Computed values

At the hybrid DFT (HSE06) level, TbY2AuZn2 [No. 164] shows a magnetic moment of 1.07 Bohr magnetons per atom.

At the DFT (r2SCAN) level, In6N3PAs2 [No. 157] (under 8 GPa pressure) shows a volumetric change of -7.806 %.

According to DFT (LDA), Ir3Cu [R-3m] has a near-Fermi-level density of states (DOS, window half-width ≈ 0.2 eV) of 0.764 states/eV per atom and a Fermi-surface average of v_F of 5.766 10⁵ m/s.

According to hybrid DFT (HSE06), PbHg3S4 [No. 121] has a lowest optical phonon frequency at Γ (imaginary shown as negative) of 22.98 1/cm.

At the DFT-PBEsol level, La4CuIn [P4/mmm] (remark: without LO-TO splitting) shows a highest phonon wavenumber at q = 0 (without LO–TO splitting) of 117 1/cm.

At the PBEsol on HSE06 bands + SOC level, GaAl2Sb3 [No. 119] shows an electron mobility averaged over all directions at room temperature of 3832 cm² V⁻¹ s⁻¹, a mobility of electrons within the basal plane at room temperature of 4160 cm² V⁻¹ s⁻¹, an electron mobility parallel to c at room temperature of 3177 cm² V⁻¹ s⁻¹, a directionally averaged hole mobility at room temperature of 596.5 cm² V⁻¹ s⁻¹, a mobility of holes parallel to the basal plane at room temperature of 596.7 cm² V⁻¹ s⁻¹ and a c-axis μ_p at room temperature of 596.0 cm² V⁻¹ s⁻¹.

According to DFT (r2SCAN), KNaPH [No. 156] has an electron band mass of 0.31 m_0.

According to hybrid DFT (HSE06), Al2B3N5 [No. 44] ((001) biaxial strain, ε = -1%) has a calculated electronic band gap of 4.41 eV.